Formula; Symmetry; System; Functional; Remark; Result
AlSiCN; P3m1; -1.2% biaxial strain in the (0001) plane; DFT (r2SCAN); -; "lowest zone-center optical phonon frequency (negative if imaginary) 255.8 1/cm; mean high-frequency relative permittivity 5.327; zero-frequency electronic refractive index (directional average) 2.308; ne − no 0.009"
Mo5RuCuAl; Pmm2, no. 25; -; HISS; -; DOS within ~0.2 eV of EF 0.412 states/eV per atom
MnAgZnIn; P4mm; -2.25% uniaxial strain along [110]; hybrid DFT (HSE06); doubtful: it relaxed to a cell whose proportions differ from the given one's by over 8%; "DOS within ~0.2 eV of EF 0.281 states/eV per atom; spin polarisation near the Fermi level -15.53 %; largest single-site spin moment (m_max) 4.274 μ_B; total energy per atom referenced to zero strain 2.308 meV atom⁻¹; uniaxial tensile stress (negative in compression) -1.839 GPa"
InGaAlSb3; Cmc2_1, no. 36; -; PET-MAD-S 1.6 (machine-learned potential); -; volume per atom 31 Å^3/atom
RbNa2TeH; P4/mmm, no. 123; -; DFT (LDA); -; calculated band-gap energy 1.6 eV
Ba3Mg2CdO6; C2, no. 5; -; WC; -; formation energy per atom -2.5 eV atom⁻¹
YScB4; P6/mmm, no. 191; -; hybrid DFT (HSE06); -; "DOS within ~0.2 eV of EF 0.228 states/eV per atom; shear modulus (VRH average) 189.3 GPa; aggregate Young's modulus Y (VRH) 423.0 GPa; C11 456.1 GPa; C12 42.29 GPa; C13 68.20 GPa"
In5GaAs6; P31m, no. 157; at the lattice parameters of In5GaP6; hybrid DFT (HSE06); -; calculated band-gap energy 1.1 eV
HfIn2Sn; I-4m2; -; DFT (r2SCAN); -; "ρ_calc 9.757 g cm⁻³; average nearest-neighbor distance ⟨dNN⟩ 3.064 Å; lattice parameter a 4.333 Å; c 9.551 Å; mean distance d_avg of the 12 nearest atoms from the Sn site 3.171 Å"
ZnSnSb2; I-42d; -2% uniaxial strain along [110]; DFT (r2SCAN); -; lowest zone-center optical phonon frequency (negative if imaginary) 48.29 1/cm
K4InIBr4; I4/m; -; PET-MAD-S 1.6+D3(BJ) (machine-learned potential); -; bulk modulus 16 GPa
TaRh2In; Fm-3m, no. 225; -; MACE-MPA-0 (machine-learned potential); -; lowest zone-center optical phonon frequency (negative if imaginary) 104.6 1/cm
LiGaSTe; I212121; -; PET-OMAD-S (machine-learned potential); -; formation energy per atom -0.8 eV atom⁻¹
GaAl2BAs4; Amm2, no. 38; -; DFT (r2SCAN); -; "lowest zone-center optical phonon frequency (negative if imaginary) 65.27 1/cm; direction-averaged lattice contribution to the thermal conductivity at 300 K 29.75 W/m·K; isotopically pure lattice thermal conductivity κ_pure at 300 K, averaged over x, y and z 30.23 W/m·K"
HgPt3Al8; Pm-3m, no. 221; -; hybrid DFT (HSE06); -; calculated band-gap energy 0.0 eV
LiCdIrH6; F-43m, no. 216; -; RPA@r2SCAN; -; formation energy per atom -0.2 eV atom⁻¹